DFT results

[transition-state theory on r²SCAN+rVV10] BPSG oxide with atomic ratios B/Si = 3/14 and P/Si = 2/14 (simulation cell Si28B6P4O75), reaction B-O + HBr → B-Br + H-O of one molecule with one B-O bond, at one 1.38 Å bond picked as typical, with the attacked B bonded to 3 O, and the leaving O to 1 B and 1 P at an angle of 142° to the bond (remark: not checked against measurements; the glass is a bond-switching model; a higher saddle may lie on the way; no tunnelling or back reaction): base-10 logarithm of the ZPE-inclusive rate prefactor in s⁻¹ at 900 °C = 11.8
[transition-state theory on r²SCAN+rVV10] amorphous SiOₓ with x = 1.5 (modelled as Si44O66), reaction Si-Si + HCl → Si-Cl + H-Si of one molecule with one Si-Si bond, at one 2.37 Å bond picked as typical, with the attacked Si bonded to 3 O and 1 Si, and the leaving Si to 2 O and 2 Si at angles of 99°, 109° and 117° to the bond (remark: not checked against measurements; the glass is a bond-switching model; other bonds change too; no tunnelling or back reaction): base-10 logarithm of the ZPE-inclusive rate prefactor in s⁻¹ at 900 °C = 12.9
[transition-state theory on r²SCAN+rVV10] amorphous LaAlO3, reaction Al-O + NH3 → Al-NH2 + H-O of one molecule with one Al-O bond, at one 1.79 Å bond picked as typical, with the attacked Al bonded to 4 O, and the leaving O to 2 Al and 1 La at angles of 93° and 126° to the bond (remark: not checked against measurements; a learned potential made the glass; other bonds change too; includes the molecule's move from another atom, where it may react more easily; the attacked bond doesn't fully break; no tunnelling or back reaction): base-10 logarithm of the ZPE-inclusive rate prefactor in s⁻¹ at 25 °C = 15.5, base-10 logarithm of the ZPE-inclusive rate prefactor in s⁻¹ at 400 °C = 14.4, base-10 logarithm of the ZPE-inclusive rate prefactor in s⁻¹ at 900 °C = 14.2
[transition-state theory on r²SCAN+rVV10] amorphous Si4O5N2, reaction Si-O + HBr → Si-Br + H-O of one molecule with one Si-O bond, at one 1.62 Å bond picked for a low transition state, with the attacked Si bonded to 2 O and 2 N, and the leaving O to 2 Si at an angle of 132° to the bond (remark: not checked against measurements; a learned potential made the glass; the attacked bond doesn't fully break; no tunnelling or back reaction): base-10 logarithm of the ZPE-inclusive rate prefactor in s⁻¹ at 25 °C = 11.3, log10 of the first-order rate constant in s⁻¹ at 400 °C for a molecule adjacent to the bond = 4.8, lg r at 400 °C (reaction frequency r per bond in s⁻¹, gas uptake equilibrated at 1 bar) = 0.5, base-10 logarithm of the ZPE-inclusive rate prefactor in s⁻¹ at 400 °C = 11.7, log10 of the first-order rate constant in s⁻¹ at 900 °C for a molecule adjacent to the bond = 7.8, lg r at 900 °C (reaction frequency r per bond in s⁻¹, gas uptake equilibrated at 1 bar) = 2.5
[transition-state theory on r²SCAN+rVV10] P2O5-SiO2 glass with an atomic ratio Si:P of 8:1 (model composition Si32P4O74), reaction P=O + HCl → P(Cl)-OH of one molecule with one P=O bond, at one 1.45 Å bond picked as typical, with the attacked P bonded to O at 1.45, O at 1.57, O at 1.58 and O at 1.58 Å, and the double bond's O to 1 P (remark: not checked against measurements; the glass is a bond-switching model; no tunnelling or back reaction): base-10 logarithm of the ZPE-inclusive rate prefactor in s⁻¹ at 25 °C = 10.6, log10 of the first-order rate constant in s⁻¹ at 400 °C for a molecule adjacent to the bond = -1.1, lg r at 400 °C (reaction frequency r per bond in s⁻¹, gas uptake equilibrated at 1 bar) = -6.8, base-10 logarithm of the ZPE-inclusive rate prefactor in s⁻¹ at 400 °C = 11.2, log10 of the first-order rate constant in s⁻¹ at 900 °C for a molecule adjacent to the bond = 4.3, lg r at 900 °C (reaction frequency r per bond in s⁻¹, gas uptake equilibrated at 1 bar) = -1.7
[transition-state theory on r²SCAN+rVV10] vitreous Zn2SiO4, reaction Si-O + CH3OH → Si-OCH3 + H-O of one molecule with one Si-O bond, at one 1.62 Å bond picked as typical, with the attacked Si bonded to 4 O, and the leaving O to 1 Si and 2 Zn at angles of 120° and 141° to the bond (remark: not checked against measurements; a learned potential made the glass; other bonds change too; includes the molecule's move from another atom, where it may react more easily; rough, as the saddle's unstable mode wasn't resolved; leaves out any barrier to the bond's final parting; no tunnelling or back reaction): base-10 logarithm of the ZPE-inclusive rate prefactor in s⁻¹ at 25 °C = 13.4, base-10 logarithm of the ZPE-inclusive rate prefactor in s⁻¹ at 400 °C = 13.1, base-10 logarithm of the ZPE-inclusive rate prefactor in s⁻¹ at 900 °C = 13.0